First-principles data

r2SCAN + SOC run on intermetallic TiRuIrGa in F-43m, cubic, free holes (remark: The undoped crystal's own electrons and holes change the coefficient by 10 μV/K or more up to 10¹⁹ per cm³ at 300 K, up to 10²⁰ at 600 K and up to 10²⁰ at 900 K, and the second set's often at heavier doping and lower temperature too. Those values hang on the gap, and on giving electrons and holes the same relaxation time. HSE06 gives these bands a gap of 0.52 eV) finished: Seebeck coefficient at 600 K and a carrier concentration of 1e+18 cm⁻³ = 30 μV K⁻¹, Seebeck coefficient at 600 K and a carrier concentration of 1e+19 cm⁻³ = 44 μV K⁻¹, Seebeck coefficient at 600 K and a carrier concentration of 1e+20 cm⁻³ = 101 μV K⁻¹
r2SCAN+rVV10 run on SrLa2Te4 in I-42d, at 300 K finished: wavenumber below which modes carry 50% of the heat in a polycrystal with 100 nm grains = 50 cm⁻¹, wavenumber below which modes carry 90% of the heat in a polycrystal with 100 nm grains = 110 cm⁻¹